Computed values

LAK gives Ge1 In4 O14 Si2 Sn1 [Cm] (remark: doubtful: it includes the strain energy of another functional's geometry) a ΔHf of -2.26 eV/atom.
r2SCAN predicts that silicon incorporated on the tungsten sublattice in hafnium tungsten oxide HfWO4 [Cmmm] (1 out of 4) has a D(E) averaged from about 0.4 eV below to about 0.4 eV above EF of 0.407 states/eV per atom.
PBE gives the (10-10) surface plane of Li2MgAg4Zn intermetallic [R-3m] (5.3 Å thick layer) a theoretical Eg of 0.00 eV.
PBEsol gives the (100) surface plane of ruthenium cobalt silicide RuCoSi2 [P2_1] (4.6 Å thick layer) (remark: doubtful: the cells may be in different spin or electronic states, so their differences needn't come from the stated change) a work function φ of 4.68 eV.